DFT results

Formula; Theory; Remark; Log10 of the rate constant in cm³ molecule⁻¹ s⁻¹ (100 °C, high-pressure limit); Log10 of the rate constant in cm³ molecule⁻¹ s⁻¹ (200 °C, high-pressure limit); Log10 of the rate constant in cm³ molecule⁻¹ s⁻¹ (300 °C, high-pressure limit); Log10 of the rate constant in cm³ molecule⁻¹ s⁻¹ (400 °C, high-pressure limit)
gas-phase protolysis IrCp(CO)2 + HI → IrI(CO)2 + CpH; transition-state theory with Eckart tunneling on ωB97M-V//ωB97X-D3(BJ); this method missed its lab check on rates; -29.9; -26.5; -24.3; -22.7